Computed values

alpha-AgCuPO₄, T/K = 300
functional: DFT-r2SCAN
v_median of heat carriers along the axis of smallest κ: 1.1 km s⁻¹
median heat-carrier lifetime in the least thermally conductive direction: 3.8 ps

hexagonal NaBe₄SbO₇ (P6₃mc), T/K = 600
functional: DFT-r2SCAN
ω at 50% κph accumulation: 95 cm⁻¹
ω at 90% κph accumulation: 499 cm⁻¹

monoclinic CaBiO₃ (P2₁/c)
functional: HSE06+SOC
intrinsic thermopower at 900 K with a scattering rate proportional to the density of states: -679 μV/K

trigonal SrGe₂ (P3̄m1)
functional: DFT-r2SCAN
ħω_p,a: 1.8 eV
c-axis plasma frequency: 1.0 eV